{"formula": "(110)-oriented silicon with hydrogen surface termination outside the reaction site", "case": "band of the Si-H stretch of SiH bonded to three Si (2 modes per cell) beside the reacting site before the step PH3(g) → PH2* + H* (at two bonded surface atoms (bare Ge and bare Ge)), cell area 1.3 nm²", "xc": "r²SCAN+rVV10", "mean harmonic wavenumber weighted by IR intensity [1/cm]": 2141, "ν_anh (Morse estimate) [1/cm]": 2061, "harmonic freq. (deuterated, H → D) [1/cm]": 1540}
{"formula": "uncovered (110) face of tantalum", "case": "band of the C-C stretch of CH bonded to two C and Ru (mixed with the bend of CH bonded to two C and Ru; the higher in wavenumber of 2 such; 2 modes per cell) at the reacting site after the step RuCp2 → Ru(C5H5)* + C5H5*, cell area 1.2 nm²", "xc": "r²SCAN+rVV10", "remark": "such values missed their lab check in r2SCAN+rVV10; the product may have lower forms", "mean harmonic wavenumber weighted by IR intensity [1/cm]": 1364, "harmonic freq. (deuterated, H → D) [1/cm]": 1330}
{"formula": "hydroxylated α-Al2O3(0001) (15.3 bridging OH/nm²)", "case": "band of the Al-O stretch of OH bonded to two Al (one mode per cell) at the reacting site after the step O-H* + SiMe3Cl → O-SiMe3* + HCl, cell area 1.4 nm²", "xc": "DFT (PBEsol)", "remark": "such values missed their lab check in r2SCAN+rVV10; the product may have lower forms; less sure, as it couples to atoms that were held", "harmonic frequency [1/cm]": 645}
{"formula": "bixbyite indium(III) oxide", "case": "C–F complex (C_O–F_O), charge -1, C1 symmetry, local vibrational mode: the highest of 3", "xc": "RPBE at r²SCAN's lattice", "remark": "its lab check passed, but had no case like this", "harmonic vibrational frequency [1/cm]": 752}
{"formula": "β-Si3N4(10-10) with 4.5 NH2 and 4.5 NH per nm²", "case": "band of the rock of NH2 bonded to Si (one mode per cell) at the reacting site after the step N-H* + SiMe3(NMe2) → N-SiMe3* + HNMe2, 1.3 nm² cell", "xc": "rev-vdW-DF2", "remark": "such values missed their lab check in r2SCAN+rVV10; the product may have lower forms", "harmonic frequency [1/cm]": 926}
{"formula": "hexagonal gallium nitride", "case": "P–P complex (P_N–P_N), charge +2, Cs symmetry, local vibrational mode: the 2nd highest of 4, in a phonon gap", "xc": "RPBE at r²SCAN's lattice", "remark": "its lab check passed, but had no case like this", "harmonic vibrational frequency [1/cm]": 442}
{"formula": "ferroelectric orthorhombic hafnia", "case": "N–Si complex (N_O–Si_Hf), charge -1, at a 4-fold site of O, C1 symmetry, local vibrational mode: the 2nd highest of 3, mainly a stretch of O-Si", "xc": "HSE06 at r²SCAN's lattice", "remark": "its lab check passed, but had no case like this; the structure may be metastable in r2SCAN", "harmonic vibrational frequency [1/cm]": 856}
{"formula": "amorphous InGaZnO4 with 6.9 OH per nm²", "case": "band of the Si-N stretch of N bonded to two C and Si (mixed with the symmetric N-C stretch of CH3 bonded to N; one mode per cell) at the reacting site before the step O-H* + O-SiMe2(NMe2)* → (O)2SiMe2* + HNMe2 (earlier: SiMe2(NMe2)2 binds at O-H and loses NMe2 as HNMe2), 1.2 nm² cell", "xc": "DFT (PBEsol)", "remark": "such values missed their lab check in r2SCAN+rVV10; one small patch, and a learned potential made the glass", "harmonic frequency [1/cm]": 587}
{"formula": "2H-tungsten disulfide", "sg": "P63/mmc", "case": "C–Mo complex (C_S–Mo_W), 2H polytype, at the measured lattice, charge 0, Cs symmetry, local vibrational mode: the 3rd highest of 5, mainly a stretch of Mo-C", "xc": "r2SCAN meta-GGA", "harmonic vibrational frequency [1/cm]": 628, "harmonic LVM frequency (defect carbon as ¹³C instead of ¹²C) [1/cm]": 606}
{"formula": "zinc-blende ZnTe", "case": "H in an interstitial position (H_i), charge -1, C2v symmetry, local vibrational mode: the highest of 4, an asymmetric Zn-H-Zn stretch", "xc": "PBEsol at r²SCAN's lattice", "harmonic mode frequency ω (64-site supercell, Brillouin zone sampled at one point) [1/cm]": 1349}
{"formula": "HfZrO4", "sg": "Pc", "case": "C on O's site next to Sc on Hf's site, polar orthorhombic phase, Hf and Zr in alternate (001) planes, charge +1, at a 3-fold site of O, C1 symmetry, local vibrational mode: the only one, mainly a stretch of O-C", "xc": "r2SCAN meta-GGA", "remark": "its lab check passed, but had no case like this; the structure may be metastable in r2SCAN; the ground state's spin is unsure", "harmonic vibrational frequency [1/cm]": 971, "harmonic mode frequency ω (96-site supercell, Brillouin zone sampled at one point) [1/cm]": 975, "harmonic LVM frequency (defect carbon as ¹³C instead of ¹²C) [1/cm]": 948, "harmonic vibrational frequency with ¹⁸O substituted for ¹⁶O at an O site 1.43 Å from the defect C atom [1/cm]": 952}
{"formula": "Ru(0001) with hcp-site O at one-quarter-monolayer coverage in a (2×2) arrangement", "case": "band of the antisymmetric C-H stretch of CH3 bonded to Si (6 modes per cell) at the reacting site after the step SiMe3(NMe2) → SiMe3* + NMe2*, cell area 1.0 nm²", "xc": "DFT (PBEsol)", "remark": "such values missed their lab check in r2SCAN+rVV10; the product may have lower forms", "mean harmonic wavenumber weighted by IR intensity [1/cm]": 3033}
{"formula": "α-cristobalite SiO2(101) slab bearing 4.9 single silanols (≡Si-OH) per square nanometer of surface", "case": "band of the antisymmetric deformation of CH3 bonded to Hf (mixed with the bend of CH bonded to two C and Hf; 2 modes per cell) at the reacting site after the step O-H* + Hf(MeCp)2Me(OMe) → O-Hf(MeCp)Me(OMe)* + MeCpH, cell area 1.6 nm²", "xc": "rev-vdW-DF2", "remark": "such values missed their lab check in r2SCAN+rVV10; the product may have lower forms", "mean harmonic wavenumber weighted by IR intensity [1/cm]": 1377}
{"formula": "4H-SiC", "sg": "P63mc", "case": "P on Si's site next to vanadium (V, which isn't a vacancy) on Si's site, 4H polytype, charge 0, C1 symmetry, local vibrational mode: the only one, mostly of atoms other than the defect's P, in a phonon gap", "xc": "PBEsol at r²SCAN's lattice", "remark": "its lab check passed, but had no case like this", "harmonic vibrational frequency [1/cm]": 656}
{"formula": "uncovered (111) face of rhodium", "case": "band of the rock of CH3 bonded to C (mixed with the wag of CH2 bonded to C and Zn; the 2nd highest in wavenumber of 4 such; one mode per cell) at the reacting site after the step ZnEt2 → ZnEt* + Et*, cell area 1.0 nm²", "xc": "rev-vdW-DF2", "remark": "such values missed their lab check in r2SCAN+rVV10; the product may have lower forms", "harmonic frequency [1/cm]": 1106}
{"formula": "hydroxylated (001) surface of monoclinic ZrO2 with 7.5 bridging OH groups per nm²", "case": "band of the symmetric Mo-O stretch of O bonded to Mo and two Zr (mixed with the skeletal bend at Zr bonded to seven O; skeletal bend at Zr bonded to six O; one mode per cell) at the reacting site after the step O-H* + MoO2Cl2 → O-MoO2Cl* + HCl, cell area 1.1 nm²", "xc": "r²SCAN+rVV10", "remark": "such values missed their lab check in r2SCAN+rVV10; the product may have lower forms; less sure, as it couples to atoms that were held", "harmonic frequency [1/cm]": 640, "harmonic freq. (deuterated, H → D) [1/cm]": 651}
{"formula": "uncovered (111) face of aluminum", "case": "band of the bend of CH bonded to two C (mixed with the bend of CH bonded to two C and Ru; bend of CH bonded to Al and two C; the 2nd highest in wavenumber of 6 such; one mode per cell) at the reacting site after the step RuCp2 → Ru(C5H5)* + C5H5*, cell area 1.1 nm²", "xc": "DFT (PBEsol)", "remark": "such values missed their lab check in r2SCAN+rVV10; the product may have lower forms", "harmonic frequency [1/cm]": 1213}
{"formula": "w-aluminum nitride", "case": "B–Si complex (B_Al–Si_Al), charge -1, C1 symmetry, local vibrational mode: the 4th highest of 4, in a phonon gap", "xc": "r2SCAN meta-GGA", "remark": "its lab check passed, but had no case like this", "harmonic vibrational frequency [1/cm]": 593, "harmonic vibrational frequency with the defect's ¹¹B replaced by ¹⁰B [1/cm]": 598}
{"formula": "cubic boron nitride", "case": "B interstitial (B_i), charge -1, Cs but nearly C2v symmetry, local vibrational mode: the 3rd highest of 3", "xc": "HSE06 at r²SCAN's lattice", "harmonic vibrational frequency [1/cm]": 1522}
{"formula": "rutile SnO2", "sg": "P42/mnm", "case": "Al on Sn's site next to N on O's site, charge +4, C1 symmetry, local vibrational mode: the highest of 6 found about its light atoms", "xc": "PBEsol at r²SCAN's lattice", "remark": "its lab check passed, but had no case like this; the defect has a further local mode, which wasn't calculated", "harmonic vibrational frequency [1/cm]": 1242}
{"formula": "zinc-blende GaAs", "sg": "F-43m", "case": "Zn on Ga's site next to interstitial Li, charge 0, C2v symmetry, local vibrational mode: the 2nd highest of 3", "xc": "r2SCAN meta-GGA", "harmonic vibrational frequency [1/cm]": 378, "harmonic mode frequency ω (64-site supercell, Brillouin zone sampled at one point) [1/cm]": 386, "ω_harm (⁶Li substituted for ⁷Li at the defect Li) [1/cm]": 405}
{"formula": "uncovered (111) face of iridium", "case": "band of the C-H stretch of CH bonded to two C and Ru (the higher in wavenumber of 2 such; 6 modes per cell) at the reacting site after the step Ru(EtCp)2 → C14H17Ru* + H* (Ru(EtCp)2 dissociates at a C-H bond of an ethyl's CH3), cell area 1.0 nm²", "xc": "r²SCAN+rVV10", "remark": "such values missed their lab check in r2SCAN+rVV10; the product may have lower forms", "mean harmonic wavenumber weighted by IR intensity [1/cm]": 3224, "ν_anh (Morse estimate) [1/cm]": 3098, "harmonic freq. (deuterated, H → D) [1/cm]": 2395}
{"formula": "zinc-blende indium phosphide", "case": "P on the In site (P_In), charge +1, Td symmetry, local vibrational mode: the highest of 4, mostly of atoms other than the defect's P, 2-fold degenerate, in a phonon gap", "xc": "PBEsol at r²SCAN's lattice", "remark": "its lab check passed, but had no case like this; the structure changed as it relaxed; the cell may be too small", "harmonic mode frequency ω (64-site supercell, Brillouin zone sampled at one point) [1/cm]": 275}
{"formula": "2H-MoS2", "sg": "P63/mmc", "case": "C on S's site, 2H polytype, at the measured lattice, charge -1, C3v symmetry, local vibrational mode: the highest of 2, 2-fold degenerate", "xc": "RPBE", "harmonic vibrational frequency [1/cm]": 583}
{"formula": "uncovered (110) face of molybdenum", "case": "band of the C-C stretch of CH3 bonded to C (2 modes per cell) at the reacting site after the step ZnEt2 → ZnEt* + Et*, cell area 1.1 nm²", "xc": "rev-vdW-DF2", "remark": "such values missed their lab check in r2SCAN+rVV10; the product may have lower forms", "mean harmonic wavenumber weighted by IR intensity [1/cm]": 973}
{"formula": "bare Pt(111)", "case": "band of the antisymmetric Ru-O stretch of O bonded to Pt and Ru (one mode per cell) at the reacting site after the step RuO4 → RuO3* + O*, 1.1 nm² cell", "xc": "r²SCAN+rVV10", "remark": "such values missed their lab check in r2SCAN+rVV10; the product may have lower forms", "harmonic frequency [1/cm]": 715}
{"formula": "2×1-reconstructed (100) face of germanium with one hydrogen atom chemisorbed on every dimer atom", "case": "band of the C-H stretch of CH2 bonded to C and N (the higher in wavenumber of 2 such; one mode per cell) at the reacting site after the step Ge-H* + Hf(NEtMe)4 → Ge-NEtMe* + HfH(NEtMe)3, cell area 1.3 nm²", "xc": "rev-vdW-DF2", "remark": "the product may have lower forms", "harmonic frequency [1/cm]": 2907}
{"formula": "cubic boron arsenide", "sg": "F-43m", "case": "C replacing As (C_As), charge -1, Td symmetry, local vibrational mode: the 2nd highest of 4, mostly of atoms other than the defect's C, 3-fold degenerate, in a phonon gap", "xc": "RPBE at r²SCAN's lattice", "remark": "its lab check passed, but had no case like this", "harmonic mode frequency ω (64-site supercell, Brillouin zone sampled at one point) [1/cm]": 587}
{"formula": "HfSiO4", "sg": "I41/amd", "case": "F on O's site next to Ti on Hf's site, charge 0, Cs symmetry, local vibrational mode: the only one, mainly a stretch of Si-F, in a phonon gap", "xc": "RPBE at r²SCAN's lattice", "remark": "its lab check passed, but had no case like this", "harmonic vibrational frequency [1/cm]": 748}
{"formula": "alpha-SnO", "sg": "P4/nmm", "case": "N on O's site next to interstitial H, charge 0, C1 but nearly Cs symmetry, local vibrational mode: the 4th highest of 4, mainly a stretch of Sn-N", "xc": "r2SCAN meta-GGA", "remark": "its lab check passed, but had no case like this; may lie within the host's longitudinal optical band", "harmonic vibrational frequency [1/cm]": 546, "harmonic wavenumber after ¹⁴N → ¹⁵N isotopic substitution at the defect N atom [1/cm]": 541}
{"formula": "zinc-blende ZnS", "case": "vacancy–H complex (v_S–H_i), charge +1, C2v symmetry, local vibrational mode: the 2nd highest of 3, a bend or wag of H across its bonds to Zn and Zn", "xc": "r2SCAN meta-GGA", "harmonic vibrational frequency [1/cm]": 795, "harmonic mode frequency ω (64-site supercell, Brillouin zone sampled at one point) [1/cm]": 795, "harmonic frequency with the defect's H replaced by D [1/cm]": 567}
{"formula": "C-type yttria", "case": "Ge–O complex (Ge_Y–O_i), charge +2, C1 symmetry, local vibrational mode: the only one found about its light atoms, mainly a stretch of O-O", "xc": "r2SCAN meta-GGA", "remark": "its lab check passed, but had no case like this", "harmonic vibrational frequency [1/cm]": 890, "harmonic frequency ω with the defect oxygen atom labeled as ¹⁸O instead of ¹⁶O [1/cm]": 867, "localized-mode frequency in the harmonic approximation with an O at 1.43 Å from the defect's O labeled as ¹⁸O rather than ¹⁶O [1/cm]": 866}